Calculated properties

1. ordered Ta₀.₈Nb₀.₂C in No. 166, chlorine-for-carbon substitution (site 2 of 3), substituted fraction x = 1/20: PBEsol substitution energy 3.08 eV